Simulation summary

According to scalar-relativistic LDA, an isolated pair of neutral C and Ru atoms (lowest electronic state found, relative to the separate atoms) (remark: not checked against measurements) has an interaction energy at a separation of 1 Å of 22.63 eV, an interaction energy at a separation of 1.1 Å of 8.199 eV, an interaction energy at a separation of 1.2 Å of -0.043 eV, an interaction energy at a separation of 1.3 Å of -4.686 eV and an interaction energy at a separation of 1.4 Å of -7.145 eV.
According to scalar-relativistic MP2, a free pair of neutral fluorine and thallium atoms (lowest electronic state found, relative to the separated-atom limit) (remark: not checked against measurements; lacks spin-orbit coupling, which matters here) has an interaction energy at a separation of 1.5 Å of 2.409 eV, an interaction energy at a separation of 1.6 Å of -1.105 eV and an interaction energy at a separation of 1.8 Å of -4.460 eV.
At the scalar-relativistic CCSD(T) level, an isolated pair of neutral K and Ru atoms (lowest electronic state found, relative to the separate atoms) (remark: not checked against measurements) shows an interaction energy at a separation of 0.7 Å of 517.2 eV, an interaction energy at a separation of 0.8 Å of 306.6 eV, an interaction energy at a separation of 0.9 Å of 184.3 eV, an interaction energy at a separation of 1 Å of 114.5 eV, an interaction energy at a separation of 1.1 Å of 73.33 eV and an interaction energy at a separation of 1.2 Å of 47.55 eV.
According to scalar-relativistic PBE0, an isolated pair of neutral Si and Kr atoms (lowest electronic state found, relative to the separate atoms) (remark: not checked against measurements) has an interaction energy at a separation of 0.5 Å of 1044.3 eV, an interaction energy at a separation of 0.6 Å of 592.2 eV, an interaction energy at a separation of 0.7 Å of 353.6 eV, an interaction energy at a separation of 0.8 Å of 227.0 eV, an interaction energy at a separation of 0.9 Å of 153.1 eV and an interaction energy at a separation of 1 Å of 105.8 eV.